DFT-HSE06 run on Au4Hf2Se5S (space group Pm) finished: computed band gap Eg = 0.63 eV
MACE-MPA-0 (machine-learned potential) run on Sc2CoSn (space group P4/mmm) finished: compression modulus = 83 GPa
DFT (LDA) run on LiRu3C (space group Pm-3m) finished: computed band gap Eg = 0.00 eV
DFT (LDA) run on ZnGa2GeO6 (space group P-6m2) finished: density of states within about 0.2 eV of the Fermi energy = 0.067 states/eV per atom
PET-OMat-S (machine-learned potential) run on TiTaGe2Si2 (space group F222) finished: compression modulus = 147 GPa
DFT (LDA) run on AgSbS16F6 (space group C2/c), under 1 GPa pressure finished: electron effective mass = 2.97 m_e
DFT-r2SCAN run on ThSi2-type yttrium disilicide (space group I41/amd), +3.6% equibiaxial strain in (001), other strain components zero finished: mean nearest-neighbor separation = 2.648 angstrom, shortest bond length from Si to its first coordination sphere = 2.394 angstrom, distance from Si to its farthest first-shell neighbor = 2.418 angstrom
DFT-HSE06 run on Ti6In2N (space group P-3m1), under 4.5 GPa pressure finished: computed band gap Eg = 0.00 eV
DFT-r2SCAN run on Y2WMoGe2C (space group Cm) finished: formation energy per atom = -0.63 eV/atom
DFT-PBEsol run on SnSe (space group I4/m), +1.6% biaxial strain in the (001) plane, other dimensions held finished: electron effective mass = 0.45 m_e
r2SCAN+D3(BJ) run on Sc4SSe3Te2 (space group R3m) finished: volume per atom = 25.5 Å^3/atom
DFT-PBEsol run on Pd2Ge (space group I4/mmm) finished: compression modulus = 162 GPa
r2SCAN+rVV10 run on ordered SnS0.75Se0.25 (space group Pmm2) finished: ρ_calc = 5.491 g cm⁻³, mean nearest-neighbor separation = 2.606 angstrom, cell parameter a = 4.113 angstrom, lattice constant b = 4.119 angstrom, c lattice constant = 11.60 angstrom, Sn-site bond length averaged over the 5 nearest neighbours = 2.861 angstrom
DFT-PBEsol run on SrFe2O6 (space group P-31m) (remark: not the ground state) finished: volume per atom = 12.4 Å^3/atom
DFT-r2SCAN run on RuCo4Al5 (space group Cmmm), -0.8% biaxial strain parallel to (001) finished: density of states within about 0.2 eV of the Fermi energy = 0.255 states/eV per atom, energy difference ΔE with respect to the unstrained lattice = 2.069 meV per atom, average of the two in-plane principal stresses (tension taken as positive) = -3.324 GPa
MACE-MPA-0 (machine-learned potential) run on SnC2N2Te2 (space group P-1) (remark: doubtful: it includes the strain energy of another functional's geometry) finished: formation energy per atom = 0.34 eV/atom